compound; symmetry; theory; result
MgTi3N; No. 221; r²SCAN; calculated band gap E_g 0.0 eV
CuTi6N4; No. 63; r²SCAN; density of states at the Fermi energy 0.44 per eV per atom
RuRh2Pt; No. 123; r²SCAN; formation energy from the elements 0.0 eV/atom
Pd2Ag3Au2; No. 12; r²SCAN; "mean net atomic charge of Pd from Bader analysis -0.06 e; mean net atomic charge of Ag from Bader analysis 0.19 e; mean net atomic charge of Au from Bader analysis -0.23 e"
HfZrNiSi2; No. 12; r²SCAN; "average Bader volume of Hf 13.9 Å3; average Bader volume of Zr 14.9 Å3; average Bader volume of Ni 14.1 Å3; average Bader volume of Si 17.9 Å3"
PdPt; No. 141; r²SCAN; "reflectivity for light of wavelength 450 nm 67 %; reflectivity for light of wavelength 550 nm 73 %; reflectivity for light of wavelength 633 nm 76 %; reflectivity for light of wavelength 650 nm 76 %"
Ru2SbAs3; No. 6; r²SCAN; elastic tensor component C46 -0.4 GPa
PdAu6Sn; Amm2; r²SCAN; formation energy from the elements -0.1 eV/atom
NbCoRu2; No. 123; r²SCAN; "real part of the dielectric constant at a wavelength of 633 nm 1.9; imaginary part of the relative permittivity at 633 nm 40"
T2 phase W5SiB2; -; r²SCAN; "bare Drude plasma energy 5.19 eV; minimum principal-axis bare plasma energy ħω_p,min 5.12 eV; plasmonic quality factor −ε_1/ε_2 at 633 nm 0.70; α_s (opaque sample) 30 %; VLT (10 nm film) 26 %; spectral width of the indefinite-permittivity range 0.00 eV"
FrNb(AsO4)2; No. 12; r²SCAN; electron effective mass 1.20 m_e
BaCu2Sb2; C2/m; r²SCAN; "bare Drude plasma energy 3.73 eV; minimum principal-axis bare plasma energy ħω_p,min 2.35 eV; first (lowest) plasmon energy 12.18 eV; α_s (opaque sample) 52 %; VLT (10 nm film) 34 %; spectral width of the indefinite-permittivity range 0.07 eV"
HfFeIr4Zn2; No. 123; r²SCAN; "μ_0M_s 0.43 T; spin polarization of the density of states at the Fermi level 51 %"
Sc4GaCBi; No. 63; r²SCAN; "V_zz at the Bi nucleus -15.0 ×10²¹ V/m²; EFG asymmetry parameter η at the Bi site 0.21; magnitude of the Bi quadrupole coupling constant 153 MHz; maximum bismuth nuclear quadrupole resonance (NQR) frequency 25.5 MHz"
Nb4AuC2S; No. 187; r²SCAN; "4d-projected electron count per Nb site in the occupied bands 4.1; Nb 4d-band center vs. E_F (occupied states) -3.63 eV; 5d-projected electron count per Au site in the occupied bands 9.6; Au 5d-band center vs. E_F (occupied states) -4.60 eV; 2p-projected electron count per C site in the occupied bands 3.2; C 2p-band center vs. E_F (occupied states) -4.77 eV"
Sc2HfZn; No. 123; r²SCAN; "elastic shear modulus 48.7 GPa; Young's modulus (Y) 121 GPa; transverse contraction ratio 0.25; calculated density 6.62 g cm⁻³; bulk modulus B 80.1 GPa; universal anisotropy factor A_U 0.81"
La2RuCu3Ga4; No. 115; r²SCAN; volume 18 Å³/atom
Sc2Mn3; No. 64; r²SCAN; worst-axis resistivity scaling figure of merit ρ_0 × λ 37.1 ×10⁻¹⁶ Ω m²
NaPbMnCl6; C2; r2SCAN+U+rVV10; "V_zz at the Mn nucleus -2.18 ×10²¹ V/m²; EFG asymmetry parameter η at the Mn site 0.05; magnitude of the Mn quadrupole coupling constant 17.4 MHz; maximum manganese nuclear quadrupole resonance (NQR) frequency 5.21 MHz"
CaMgSn2Se4; No. 10; r2SCAN+rVV10; electron effective mass 0.28 m_e
NaEu2Se3; No. 71; r2SCAN+rVV10; "interband contribution to ε_2 at 0.5 eV 3.4; interband contribution to ε_2 at 0.75 eV 1.1; interband contribution to ε_2 at 1 eV 0.22; interband contribution to ε_2 at 1.25 eV 0.21; interband contribution to ε_2 at 1.5 eV 1.8; interband contribution to ε_2 at 2 eV 1.7"
ScTaNi2Pt4; No. 25; r²SCAN; "V_zz at the Sc nucleus 1.20 ×10²¹ V/m²; EFG asymmetry parameter η at the Sc site 0.10; magnitude of the Sc quadrupole coupling constant 6.40 MHz; maximum scandium nuclear quadrupole resonance (NQR) frequency 1.37 MHz; V_zz at the Ta nucleus 6.66 ×10²¹ V/m²; EFG asymmetry parameter η at the Ta site 0.51"
Sc6ZrIn; No. 123; r²SCAN; "plasma frequency ω_p 1.66 eV; rms Fermi velocity ⟨v_F²⟩^(1/2) 1.70 ×10⁵ m/s; product of resistivity and mean free path 32.0 ×10⁻¹⁶ Ω m²; minimum unscreened plasma frequency 1.60 eV; maximum plasma frequency 1.69 eV; resistivity–mean free path product along the best axis 31.0 ×10⁻¹⁶ Ω m²"
Cs3YF6; No. 139; HSE06; "calculated minimum vertical gap between the valence and conduction bands 7.32 eV; calculated band gap including spin-orbit coupling 7.28 eV"
TaCoGa5; P4/mmm; r²SCAN; "interband contribution to ε_2 at 3 eV 14; interband contribution to ε_2 at 5 eV 14"
KNa2Bi; Fm-3m; r2SCAN+rVV10; energy spacing of the two uppermost valence bands 0.00 eV
Hf2N; No. 58; r²SCAN; "5d-projected electron count per Hf site in the occupied bands 2.8; Hf 5d-band center vs. E_F (occupied states) -2.29 eV; 2p-projected electron count per N site in the occupied bands 4.1; N 2p-band center vs. E_F (occupied states) -5.19 eV"
Ca3RhPd; No. 69; r²SCAN; "spectral width of the indefinite-permittivity range 0.00 eV; mean imaginary part of the interband dielectric function from 800 to 2500 nm 19"
Ni5GeB; No. 123; r²SCAN; "bare Drude plasma energy 3.69 eV; minimum principal-axis bare plasma energy ħω_p,min 3.53 eV; first (lowest) plasmon energy 17.79 eV; plasmonic quality factor −ε_1/ε_2 at 633 nm 0.18; α_s (opaque sample) 37 %; VLT (10 nm film) 19 %"
Hf5FeRh4; No. 123; r²SCAN; bulk modulus B_0 176 GPa
C7H2Ag2O6; No. 15; r2SCAN+rVV10; elastic tensor component C46 -21.9 GPa
W2CoIr5; No. 38; r²SCAN; formation energy from the elements -0.3 eV/atom